{"formula": "a 2-atom Cu cluster on Si(100)-(2×1), with one OH and one H on each dimer, and every OH on the same side of the row", "case": "lowest form found, unreacted with the surface", "xc": "r2SCAN+rVV10", "remark": "this method missed its lab check; an atom lies within the surface", "excess energy per atom relative to the bulk metal [eV]": 1.56, "mean adsorption energy per atom relative to free atoms (positive = exothermic) [eV]": 2.58}
{"formula": "iridium cluster (n = 5) on a bare TiN(111) substrate with an titanium-terminated surface", "case": "most stable configuration found, no reaction with the surface", "xc": "r2SCAN+rVV10", "remark": "this method missed its lab check; a larger cell may hold a lower, longer shape; the slab's magnetism may be an artefact", "excess energy per atom relative to the bulk metal [eV]": -0.46, "mean adsorption energy per atom relative to free atoms (positive = exothermic) [eV]": 8.04, "energy to split into supported clusters of 3 and 2 atoms [eV]": 0.52}
{"formula": "a 2-atom Ru cluster on α-cristobalite SiO2(101) with 4.9 single silanols per nm²", "case": "lowest form found, unreacted with the surface", "xc": "DFT (PBEsol)", "remark": "the same calculation in r2SCAN+rVV10 missed its lab check; rests on an intact structure that is metastable against reacting with the surface; a cluster changed between flat and heaped in this method; the flat form isn't level", "excess energy per atom relative to the bulk metal [eV]": 5.02, "mean adsorption energy per atom relative to free atoms (positive = exothermic) [eV]": 2.74}
{"formula": "a 3-atom Al cluster on a free monolayer of MoS2, with one top S in 16 missing", "case": "lowest form found, unreacted with the surface", "xc": "r2SCAN+rVV10", "remark": "this method missed its lab check; a much lower form may have been missed; the flat form isn't level", "excess energy per atom relative to the bulk metal [eV]": 0.76, "mean adsorption energy per atom relative to free atoms (positive = exothermic) [eV]": 2.98}
{"formula": "a 3-atom Co cluster on chlorinated monoclinic HfO2(-111), with 2.3 terminal Cl and 6.9 bridging Cl per nm²", "case": "lowest form found, including any reaction with the surface", "xc": "r2SCAN+rVV10", "remark": "this method missed its lab check; it reacts with the surface, and a lower structure may well be missing; the reference is hcp Co, though this method puts fcc lower", "excess energy per atom relative to the bulk metal [eV]": 1.79}